DFT results

At the DFT-r2SCAN level, a sheet of Hf3S4Se2 (-0.75% biaxial strain in its plane) shows an ionization potential (IP) of 6.20 eV.
At the HSE06@PBE level, an isolated sheet of InGe₂SbS₅ (in-plane strain: +1.2%, biaxial) (remark: doubtful) shows an ionization potential (IP) of 5.80 eV.
At the DFT-PBE level, a sheet of WMoTe4 shows an ionization potential (IP) of 4.80 eV.
According to LAK, an isolated sheet of Sn₃Se₅S (in-plane strain: +2%, biaxial) (remark: doubtful) has an ionization potential (IP) of 6.72 eV.